r²SCAN run on monoclinic BaCuGaP2 (space group C2/m) finished: E above hull = 45 meV atom⁻¹, cohesive energy = 3.81 eV/atom, density ρ = 4.96 g/cc